{"compound": "CuNb4Te2Se6", "space_group": "C2/m", "method": "r²SCAN+rVV10", "mass density [g cm⁻³]": 6.74, "energy relative to the most stable decomposition products [meV atom⁻¹]": 42, "atomization energy per atom [eV/atom]": 4.82, "density of states at the Fermi level [per eV per atom]": 0.46}
{"compound": "TaMo2O6", "space_group": "P42/mnm, no. 136", "system": "ISPIN = 1", "method": "HSE06", "mass density [g cm⁻³]": 7.67}
{"compound": "WZn3", "space_group": "Pm-3m, no. 221", "method": "r2SCAN", "mass density [g cm⁻³]": 11.31, "energy relative to the most stable decomposition products [meV atom⁻¹]": 110, "atomization energy per atom [eV/atom]": 2.99, "density of states at the Fermi level [per eV per atom]": 0.20}
{"compound": "Ba3(AsO4)2", "space_group": "R-3m, no. 166", "method": "r2SCAN", "mass density [g cm⁻³]": 5.57, "energy relative to the most stable decomposition products [meV atom⁻¹]": -171, "atomization energy per atom [eV/atom]": 5.15, "experiment": "density 5.6 g/cm³ (trigonal)"}
{"compound": "Ge2SiSe6", "space_group": "I-42d, no. 122", "method": "r²SCAN+rVV10", "mass density [g cm⁻³]": 4.50, "energy relative to the most stable decomposition products [meV atom⁻¹]": -1, "atomization energy per atom [eV/atom]": 3.61}
{"compound": "Sr2Pd3", "space_group": "Cmce", "method": "r2SCAN", "mass density [g cm⁻³]": 7.01, "energy relative to the most stable decomposition products [meV atom⁻¹]": -6, "atomization energy per atom [eV/atom]": 3.82, "density of states at the Fermi level [per eV per atom]": 0.22}
{"compound": "HgNiO2", "space_group": "R-3m, no. 166", "method": "r2SCAN", "mass density [g cm⁻³]": 9.51, "energy relative to the most stable decomposition products [meV atom⁻¹]": 12, "atomization energy per atom [eV/atom]": 3.48}
{"compound": "CaAl2Ge2", "space_group": "P-3m1, no. 164", "method": "r2SCAN", "mass density [g cm⁻³]": 3.69, "energy relative to the most stable decomposition products [meV atom⁻¹]": -121, "density of states at the Fermi level [per eV per atom]": 0.05}
{"compound": "Ag2ZnSiSe3S", "space_group": "Cm, no. 8", "method": "r2SCAN", "mass density [g cm⁻³]": 5.17, "energy relative to the most stable decomposition products [meV atom⁻¹]": 52, "atomization energy per atom [eV/atom]": 3.27}
{"compound": "MnFe64Si63", "space_group": "Pm-3m, no. 221", "method": "r2SCAN", "mass density [g cm⁻³]": 6.90, "energy relative to the most stable decomposition products [meV atom⁻¹]": 6, "atomization energy per atom [eV/atom]": 4.93, "density of states at the Fermi level [per eV per atom]": 0.10}
{"compound": "La4Bi2Te", "space_group": "P4/mmm, no. 123", "method": "r²SCAN+rVV10", "mass density [g cm⁻³]": 6.71, "energy relative to the most stable decomposition products [meV atom⁻¹]": 205, "atomization energy per atom [eV/atom]": 4.61, "density of states at the Fermi level [per eV per atom]": 0.80}
{"compound": "In7GeV8O28", "space_group": "P1", "method": "r²SCAN+U", "mass density [g cm⁻³]": 4.95, "energy relative to the most stable decomposition products [meV atom⁻¹]": 56}
{"compound": "Cu2O", "space_group": "Fm-3m", "method": "r2SCAN", "mass density [g cm⁻³]": 7.20, "atomization energy per atom [eV/atom]": 3.48, "density of states at the Fermi level [per eV per atom]": 1.064, "experiment": "Cu2O (Pn-3m): cohesive energy 1094.4 kJ/mol (standard enthalpy of atomisation at 298 K); Cu2O (cuprite, Pn-3m): density 5.9 g/cm³"}
{"compound": "ErMn2Ge2", "space_group": "I4/mmm, no. 139", "method": "r²SCAN+rVV10", "mass density [g cm⁻³]": 7.99, "energy relative to the most stable decomposition products [meV atom⁻¹]": -37, "density of states at the Fermi level [per eV per atom]": 0.51}
{"compound": "Sc2ZrN3", "space_group": "Immm, no. 71", "method": "r2SCAN", "mass density [g cm⁻³]": 5.34, "energy relative to the most stable decomposition products [meV atom⁻¹]": -1, "atomization energy per atom [eV/atom]": 6.82, "density of states at the Fermi level [per eV per atom]": 0.19}
{"compound": "Ba2AlCr2F11", "space_group": "P32, no. 145", "method": "r²SCAN+U", "mass density [g cm⁻³]": 4.55, "energy relative to the most stable decomposition products [meV atom⁻¹]": 31}
{"compound": "Ba2Mg15Al2", "space_group": "C2/m", "method": "r²SCAN+rVV10", "mass density [g cm⁻³]": 2.42, "energy relative to the most stable decomposition products [meV atom⁻¹]": -2, "atomization energy per atom [eV/atom]": 2.16, "density of states at the Fermi level [per eV per atom]": 0.42}
{"compound": "ordered TaGa1.5Al1.5", "space_group": "P-4m2, no. 115", "method": "r2SCAN", "mass density [g cm⁻³]": 8.69, "energy relative to the most stable decomposition products [meV atom⁻¹]": -1, "atomization energy per atom [eV/atom]": 4.72, "density of states at the Fermi level [per eV per atom]": 0.13}
{"compound": "ScZr2In", "space_group": "P4/mmm", "method": "r²SCAN+rVV10", "mass density [g cm⁻³]": 6.40, "energy relative to the most stable decomposition products [meV atom⁻¹]": 40, "atomization energy per atom [eV/atom]": 5.00, "density of states at the Fermi level [per eV per atom]": 0.89}
{"compound": "Ba2CuO2Br", "space_group": "R-3m", "method": "r2SCAN", "mass density [g cm⁻³]": 4.77, "energy relative to the most stable decomposition products [meV atom⁻¹]": -33, "atomization energy per atom [eV/atom]": 4.76}
{"compound": "Li17RhTa18O36", "space_group": "P-3m1, no. 164", "method": "r2SCAN", "mass density [g cm⁻³]": 9.68, "energy relative to the most stable decomposition products [meV atom⁻¹]": 82, "atomization energy per atom [eV/atom]": 6.35}
{"compound": "Zr3CBi", "space_group": "Pnma, no. 62", "method": "r2SCAN", "mass density [g cm⁻³]": 8.44, "energy relative to the most stable decomposition products [meV atom⁻¹]": 160, "atomization energy per atom [eV/atom]": 5.95, "density of states at the Fermi level [per eV per atom]": 0.49}
{"compound": "Ti11RhB24", "space_group": "R-3m", "method": "r2SCAN", "mass density [g cm⁻³]": 4.80, "energy relative to the most stable decomposition products [meV atom⁻¹]": 57, "atomization energy per atom [eV/atom]": 6.70, "density of states at the Fermi level [per eV per atom]": 0.23}
{"compound": "La3Sb2S", "space_group": "Fddd", "method": "r²SCAN+rVV10", "mass density [g cm⁻³]": 6.08, "energy relative to the most stable decomposition products [meV atom⁻¹]": 32, "atomization energy per atom [eV/atom]": 5.36, "density of states at the Fermi level [per eV per atom]": 0.34}